First-principles data

When one C atom interacting with a free-standing 1H-MoS2 monolayer containing one V_S on its top face is calculated with r2SCAN+rVV10 (remark: bonds of the sheet break open; new bonds form within the sheet; a lower site may be missing; only between two bound sites, not for getting free), the zero-point correction to the barrier to pass through the sheet from where it lands (from above) is -0.02 eV.
When one O atom on suspended monolayer hexagonal BN with a 21.8° tilt boundary composed of pentagon and heptagon rings that has B–B bonds (relaxed defect with distinct sides, one designated upper) is calculated with r2SCAN+rVV10 (remark: bonds of the sheet break open; only between two bound sites, not for getting free; leaving the opening costs more), the zero-point correction to the barrier to pass through the sheet from where it lands (from above) is 0.00 eV.